DFT results

At the ωB97M-V//ωB97X-D3(BJ) level, the gas-phase dissociative ionization e⁻ + BMeEt → BMe + C2H5⁺ + 2 e⁻ (remark: not checked against measurements) shows a 0 K thermochemical threshold energy of 10.95 eV. At the DFT-PBEsol level, tetragonal Zr2PdSb3 (P-4m2, No. 115) (r2SCAN-relaxed structure) shows a G/A (ballistic) across (001) of 0.184 ×10¹⁵ S/m², a G/A (ballistic) across (100) of 0.483 ×10¹⁵ S/m², a G/A (ballistic) across (110) of 0.418 ×10¹⁵ S/m², a G/A (ballistic) across (101) of 0.449 ×10¹⁵ S/m² and a G/A (ballistic) across (111) of 0.406 ×10¹⁵ S/m². According to scalar-relativistic r2SCAN, a free pair of neutral fluorine and potassium atoms (lowest-energy electronic solution found, vs. two non-interacting atoms) (remark: not checked against measurements) has an interatomic potential at 0.4 Å of 812.6 eV, an interatomic potential at 0.45 Å of 614.4 eV, an interatomic potential at 0.5 Å of 464.8 eV, an interatomic potential at 0.6 Å of 258.1 eV, an interatomic potential at 0.7 Å of 144.6 eV and an interatomic potential at 0.8 Å of 83.63 eV. At the DFT-r2SCAN level, an In atom (with a share of the trapped electrons; neighbours O at 2.17, 2.23, 2.25 and 2.35 Å; nearest metal Ga at 2.70 Å; 1.94 Å from the defect) at an O vacancy (charge 0; the missing O was bonded to 1 In, 1 Ga and 1 Zn; nearest metals Ga at 1.5 Å, In at 1.9 Å, Zn at 3.0 Å, Zn at 3.4 Å and Zn at 3.7 Å) in amorphous InGaZnO4 of low density (5.24 g/cm³) (remark: a learned potential made the glass) shows a gain ΔNs in sphere-integrated s-state occupation, referenced to the same atom in the defect-free system of 0.10. According to r2SCAN+rVV10, the reaction Si-O + HF → Si-F + H-O of one molecule with one Si-O bond in organosilicate glass (SiCOH) with one methyl group to three Si (modelled as Si30C10O55H30) (at one 1.62 Å bond picked as typical, with the attacked Si bonded to 4 O, and the leaving O to 2 Si at an angle of 132° to the bond, at the transition state) (remark: the glass is a bond-switching model; the highest of 2 saddles) has a Bader charge on Si at the site of attack of 3.28 e, a q_Bader(leaving O) of -1.55 e, an AIM charge on the fluorine atom from the reactant molecule of -0.81 e and a Bader charge on the transferred H atom of 0.69 e. At the DFT-PBEsol level, O at the coincidence interface of Ru(0001) with O-terminated α-quartz SiO2(0001) (area per solute 0.82 nm², supercell with 13:4 surface cells, rotation angle 13.9°, in-plane strains in SiO2 of -0.9% and -0.9%) (remark: not checked against measurements; an idealized interface, with no sites tried inside the SiO2) shows an E_seg at the most stable segregation site, relative to an interstitial site in bulk Ru (negative if bound) of -3.61 eV. According to detailed balance with unit sticking on optB88-vdW//rev-vdW-DF2, Al(N(CH3)2)Br2/Al3Ta(110) (Al-terminated) (remark: the same calculation in rev-vdW-DF2 missed its lab check on binding energies) has a log10 of the rate constant for desorption in s⁻¹ at 200 °C of -10.8, a log10 of the rate constant for desorption in s⁻¹ at 300 °C of -5.7 and a log10 of the rate constant for desorption in s⁻¹ at 400 °C of -2.2. At the rev-vdW-DF2 level, Al(N(CH3)2)2Cl* dissociation to Al(N(CH3)2)Cl* + N(CH3)2* on the Al/Co termination of CoAl(110) (remark: this method puts whole depositions too far uphill) shows a surface reaction energy ΔE, each adsorbate in its own cell of 0.05 eV. According to ωB97X-D3(BJ), gaseous Sr(allyl)2 (name: bis(allyl)strontium) has a zero point energy (ZPE) of 3.705 eV. At the LAK on r2SCAN geometries level, a Zn atom (bonded to 4 O; 3.43 Å from the defect) at interstitial H (charge +1; as a hydroxyl; nearest metals Ga at 2.5 Å, Ga at 2.5 Å, In at 2.6 Å, Ga at 2.9 Å and Ga at 3.3 Å) in amorphous oxide with a metal composition of In:Ga:Zn = 1:2:1 (remark: such values missed their lab check; a learned potential made the glass) shows a C_Q (e²qQ/h) of ⁶⁷Zn of 20.2 MHz. At the ωB97M-V//r2SCAN+rVV10 level, the reaction O-MoF5* + H2O → O-MoF4(OH)* + HF (co-reactant's ligand exchange; following O-H* + MoF6 → O-MoF5* + HF; the grafted Mo is bonded to one O of the surface) on hydroxylated α-Al2O3(0001), with 15.3 bridging OH per nm² (1.37 nm² cell) (remark: not checked against measurements) shows a pre-reaction adsorption energy, negative when bound of -0.66 eV, an energy of the separated products relative to the separated reactants, at the best site found of 0.12 eV and a reaction energy ΔE, separated reactants → adsorbed products (before desorption) of -0.50 eV. At the DFT-r2SCAN level, an In atom (with a share of the trapped electrons; neighbours O at 2.08, 2.11 and 2.26 Å; nearest metal Ga at 2.65 Å; 3.22 Å from the defect) at interstitial H (charge -1; as a hydroxyl; nearest metals Ga at 2.5 Å, Ga at 2.5 Å, Ga at 2.5 Å, In at 2.5 Å and Ga at 3.1 Å) in amorphous In-Ga oxide (In:Ga = 1:1) (remark: a learned potential made the glass; metals trap two of the electrons, and in HSE06 such forms are almost never as stable as charge +1; includes a lasting rearrangement of the glass) shows a gain ΔNs in sphere-integrated s-state occupation, referenced to the same atom in the defect-free system of 0.19.